Computed values

* CrVB4 (Immm): GGA-PBEsol avg. distance from Cr to its 12 NNs 2.261 angstrom